| formula | space group | method | remark | result |
|---|---|---|---|---|
| ZrS | P4/nmm | r²SCAN | - | near-Fermi-level density of states (DOS, window half-width ≈ 0.2 eV) 0.622 states/eV per atom; Fermi-surface average of v<sub>F</sub> 5.086 10⁵ m/s |
| BeMnO2 | I-42d | RS-DDH | not the ground state | calculated bandgap 3.34 eV |
| intermetallic HfCoCu<sub>4</sub> | F-43m, No. 216 | MACE-MPA-0 (machine-learned potential) | without LO-TO splitting | highest Γ-point phonon frequency 320 1/cm |
| ordered Sn<sub>1.5</sub>Si<sub>1.5</sub>C<sub>4</sub> | R3m, No. 160 | GGA-PBEsol | - | enthalpy of formation 0.70 eV atom⁻¹ |